Calculated properties

Calculations on KMgAsO$_{4}$ (space group C2) with DD-RSH-CAM yield a computed band gap of 8.98 eV.